Calculated properties

## F7RbSc2 (space group Cmmm)
r2SCAN results
phonon thermal conductivity κ_ph in the direction where it is highest, from the Boltzmann equation with r2SCAN at room temperature: 3.40 W/(m K)

## C6MoScTi2W2 (space group R3m)
r2SCAN results
room-temperature resistivity: 119.7 micro-ohm cm

## Cd3Cs4Hg3S2Te6 (space group C2), treated as non-magnetic
r2SCAN results
mean atomic volume: 37.6 Å³/atom

## Zr10Co5Ir4CuSn2Bi8 (space group P-4)
r2SCAN results
bulk modulus B_0: 131 GPa

## zirconium silicon selenide (space group P4/nmm)
PBEsol results
bulk modulus B_0: 118 GPa
experimental value: bulk modulus = 80 GPa (tetragonal P4/nmm, 298 K, Birch-Murnaghan fit, B0' = 16, high-pressure synchrotron XRD)

## Rh3Sb4Ta3 (space group I-43d)
r2SCAN results
remark: without LO-TO splitting
top zone-centre optical mode: 278 cm⁻¹

## BaN2Zn2 (space group I4_1/amd)
r²SCANh results
net magnetization: 0.00 Bohr magnetons per atom

## Hf2InNO4 (space group Cmcm)
HSE06 results
computed band gap: 4.33 eV

## F5FeIn (space group C2/c)
r²SCAN+U results
largest site-resolved magnetic moment: 3.45 μB
spontaneous magnetization: 0.00 T
energy change from FM to the most stable non-FM ordering: -3 meV per magnetic atom

## As2P4Si4W (space group P2_1/m)
Boltzmann equation in r²SCAN+rVV10 results
relative coherence contribution to the lattice thermal conductivity at room temperature (BTE, r2SCAN): 0.49 %
mean relative phonon linewidth at room temperature (dispersion-corrected r2SCAN): 0.5 %

## BaO7PbV2 (space group Cc)
r2SCAN results
electronic dielectric permittivity ε_el (r2SCAN meta-GGA): 4.28

## FeTeZr (space group F-43m)
r2SCAN results
density: 8.21 g/cm^3
energy above the lowest-energy combination of other phases: 250 meV per atom
cohesive energy of the solid: 4.65 eV/atom

## AuInLa4 (space group P4/mmm)
PBEsol results
E_f: -0.44 eV/atom

## VFe2Co (space group F-43m)
r2SCAN results
mean atomic volume: 11.8 Å³/atom

## Hf3O16SiZr4 (space group P-42m)
HSE06 results
mean atomic volume: 10.8 Å³/atom

## Ti4TaN5 (space group I4/m)
r2SCAN results
bulk modulus B_0: 307 GPa

## SSe2 (space group P2_1/c)
r²SCAN, without spin-orbit coupling, at 300 K results
m*_DOS,e: 2.24 mₑ
hole DOS mass: 2.50 mₑ

## BiK2NbO6 (space group Fm-3m)
HSE06 results
computed minimum vertical gap between the valence and conduction bands: 2.15 eV
density: 5.92 g/cm^3
energy above the lowest-energy combination of other phases: 44 meV per atom

## KNbS2 (space group P6_3/mmc)
r2SCAN results
shear modulus of elasticity: 49 GPa
Young's modulus (Y): 122 GPa

## LiNaS3ScSeY(0001) (space group R3m)
r2SCAN results
remark: may be polar
surface energy γ: 1.34 J m-2

## ScW2B6 (space group R-3m)
Meep, on r²SCAN results
photomask dense-line image contrast: 98.3 %
two-pitch best-focus delta of the mask: 5.9 nm

## ferric niobate (space group C2/m)
HSE06, on the structure from r²SCAN+U results
high-frequency dielectric constant ε_∞: 4.70

## B6LaLuW(130) (space group Pbam)
r2SCAN results
work function φ: 3.17 eV

## RbK3Ta4O12 (space group P4/mmm)
r2SCAN results
density: 7.23 g/cm^3
energy above the lowest-energy combination of other phases: 6 meV per atom
cohesive energy of the solid: 6.36 eV/atom

## Dy2O4Sr (space group Pnma)
r2SCAN results
bulk modulus B_0: 123 GPa

## FeO9ReSr3V (space group P3m1)
r2SCAN results
remark: the magnetic order is undecided
net magnetization: 0.00 Bohr magnetons per atom

## TaTi2 (space group P6/mmm)
r2SCAN results
net magnetization: 0.00 Bohr magnetons per atom

## ScTe6Y (space group Pmmn)
r²SCAN+rVV10 results
bulk modulus B_0: 46 GPa

## Fe6HSi6 (space group P2_1)
r2SCAN results
E_f: -0.21 eV/atom

## CuIrLiRhSn2Zr2 (space group P-4m2)
r²SCAN+rVV10 results
bulk modulus B_0: 159 GPa

## NiGa12O19 (space group R-3), temperature: 300
PBEsol results
remark: without scattering by spins
κ_L in the highest-conductivity direction (BTE, PBEsol, 300 K): 7.43 W/(m K)
average lattice thermal conductivity of the isotopically pure crystal at room temperature (BTE, PBEsol): 6.79 W/(m K)
a-axis lattice thermal conductivity at room temperature (BTE, PBEsol): 6.43 W/(m K)
PBEsol phonon thermal conductivity in the b direction at room temperature from Boltzmann transport theory: 6.43 W/(m K)
c-axis lattice thermal conductivity at room temperature (BTE, PBEsol): 7.43 W/(m K)

## Au3GdO6 (space group R-3)
HSE06, on the structure from r²SCAN results
high-frequency dielectric constant (HSE06): 6.19